First-principles data

PBEsol on HSE06 geometries gives S on N's site next to a vacancy of N in wurtzite AlN [P63mc] (charge +1, spin 1/2, about C1 symmetry, nucleus: Al with 2 N at 1.87 to 1.88 Å and 1 S at 2.27 Å, with the most spin) a ²⁷Al quadrupolar coupling constant of 9.43 MHz and an integrated spin magnetization in the atom's Voronoi volume of 0.200 electrons.

DD-PBE0 on HSE06 geometries gives the B–Al complex (B_Si–Al_Si) in disilicon dinitride oxide (Si2N2O) [Cmc21] (charge 0, spin 1, about C1 symmetry, nucleus: Al with 1 O at 1.70 Å and 3 N at 1.81 to 1.93 Å, part of the defect, 1.93 Å from the atom with the most spin) a ²⁷Al quadrupolar coupling constant of 10.3 MHz and an integrated spin magnetization in the atom's Voronoi volume of -0.001 electrons.

PBEsol on HSE06 geometries predicts that the N–Hf complex (N_O–Hf_Al) in α-aluminum(III) oxide (charge -1, spin 1/2, about C1 symmetry, nucleus: Al with 6 O at 1.81 to 1.99 Å, 3.58 Å from the atom with the most spin) has a ²⁷Al quadrupolar coupling constant of -3.93 MHz and an integrated spin magnetization in the atom's Voronoi volume of 0.006 electrons.

r2SCAN on HSE06 geometries gives the N–Al complex (N_O–Al_Y) in C-type yttrium sesquioxide (charge +2, spin 1/2, on the Y site with 6 O at a mean 2.28 Å, about C1 symmetry, nucleus: Al with 3 O at 1.78 to 1.81 Å and 1 N at 1.92 Å, part of the defect, 1.92 Å from the atom with the most spin) (remark: the sign means little, as η is near 1) a ²⁷Al quadrupolar coupling constant of -5.80 MHz.

PBEsol on HSE06 geometries gives the Mo–Al complex (Mo_In–Al_In) in bixbyite diindium trioxide [Ia-3] (charge +2, spin 1/2, on the In site with 6 O at a mean 2.18 Å and the In site with 6 O at a mean 2.19 Å, about C1 symmetry, nucleus: Al with 5 O at 1.83 to 1.97 Å, part of the defect, 3.53 Å from the atom with the most spin) a ²⁷Al quadrupolar coupling constant of 5.71 MHz and an integrated spin magnetization in the atom's Voronoi volume of 0.001 electrons.

PBEsol on HSE06 geometries predicts that the S–Al complex (S_O–Al_Si) in quartz (silicon(IV) oxide) [P3221] (charge +2, spin 1/2, about C1 symmetry, nucleus: Al with 4 O at 1.66 to 1.92 Å and 1 Si at 2.62 Å, part of the defect, 3.57 Å from the atom with the most spin) (remark: the sign means little, as η is near 1) has a ²⁷Al quadrupolar coupling constant of 18.3 MHz.

r2SCAN on HSE06 geometries predicts that the N–Al complex (N_O–Al_La) in hexagonal lanthanum sesquioxide (charge 0, spin 1/2, on the O site with 6 La at a mean 2.73 Å, about Cs symmetry, nucleus: Al with 4 O at 1.79 to 1.81 Å, part of the defect, 3.57 Å from the atom with the most spin) (remark: this charge is never the stable one) has a ²⁷Al quadrupolar coupling constant of 8.23 MHz and an integrated spin magnetization in the atom's Voronoi volume of -0.001 electrons.

DD-PBE0 on HSE06 geometries gives substitutional Al on the B site (Al_B) in h-boron nitride [P63/mmc] (at the measured lattice, charge -1, spin 1/2, about Cs symmetry, nucleus: Al with 3 N at 1.78 to 1.79 Å, part of the defect, 2.42 Å from the atom with the most spin) (remark: this charge is never the stable one) a ²⁷Al quadrupolar coupling constant of 9.56 MHz and an integrated spin magnetization in the atom's Voronoi volume of 0.243 electrons.